| crystal | case | method | remark | result |
|---|---|---|---|---|
| dissociation of adsorbed MoBr₄ into adsorbed MoBr₃ and Br on N-precovered Mo(110) (8.0 N atoms per nm²) | in-plane cell area 1.12 nm² | harmonic transition-state theory on rev-vdW-DF2 | this method missed its lab check on clean surfaces' barriers; the layer rearranges into a higher form than its reference, and a lower one may exist; an adsorbed state may be short-lived; it may split as it lands; the saddle has no imaginary mode on a rigid slab | log₁₀ of the forward rate constant kf (s⁻¹) at 200 °C 7.7; log₁₀ of the forward rate constant kf (s⁻¹) at 300 °C 8.6; log₁₀ of the forward rate constant kf (s⁻¹) at 400 °C 9.2 |
| H abstraction from Ru(acac)3* by the Ru(10-15) surface to form Ru(CH₃C(O)CHC(CH₂)O)(acac)2* and H* | acac: acetylacetonate | harmonic transition-state theory on r2SCAN+rVV10//rev-vdW-DF2 | the same calculation in rev-vdW-DF2 missed its lab check on barriers | log₁₀ of the forward rate constant kf (s⁻¹) at 200 °C 9.1; log₁₀ of the forward rate constant kf (s⁻¹) at 300 °C 9.6; log₁₀ of the forward rate constant kf (s⁻¹) at 400 °C 10.1; log10 of the reverse rate constant in s⁻¹ at 300 °C, per site at unit coverages 0.7; log10 of the reactive sticking coefficient at 300 °C 0.0 |